DFT results

amorphous InGaZnO4 (cooled at 3 K/ps), 12 non-hydroxyl O atoms (those within 4 Å of the defect) at interstitial H (charge +1; as a hydroxyl; nearest metals Ga at 2.3 Å, Ga at 2.7 Å, In at 2.8 Å, Zn at 2.9 Å and In at 3.0 Å) | r2SCAN meta-GGA (remark: not checked against measurements; a learned potential made the glass; includes a lasting rearrangement of the glass; without the cell's charged background, about 0.2 eV higher per unit of positive charge) | mean O 1s binding energy shift in the initial-state approximation, relative to the same atoms without the defect 0.07 eV